Computed values

We ran r2SCAN meta-GGA on gallium nitride (GaN) and found that its elastic Debye temperature is 640.2 K. When GaN (P63mc) is measured, the Debye temperature is 600 K (298 K).

When sodium lithium mercury telluride (NaLiHgTe2) (P-4m2) is calculated with DFT (PBEsol), the elastic Debye temperature is 156.7 K.

We ran DFT (PBEsol) on NbWAl6 (Cmmm) and found that its elastic Debye temperature is 536.5 K.

We ran PET-OMat-S (machine-learned potential) on AlAs2Ga2P (Imm2) and found that its elastic Debye temperature is 364.9 K.